| Compound | Symmetry | Theory | Remark | Formation energy [eV per atom] |
|---|---|---|---|---|
| Mo3Ir2Ni | P-6m2 | vdW-DF-cx | doubtful: it includes the strain energy of another functional's geometry | -0.08 |
| CsMg$_2$Be$_2$As$_3$ (cesium magnesium beryllium arsenide) | Pmmm | DFT-PBEsol | - | -0.36 |
| Mg5ZnSSe5 | R3 | DFT-r2SCAN | - | -1.40 |
| CsInZnSe$_2$ (cesium indium zinc selenide) | Cmme | DFT-PBEsol | - | -0.62 |